DFT results

rhombohedral MoF6 (R-3) / vdW-DF2 / computed electronic band gap 3.5 eV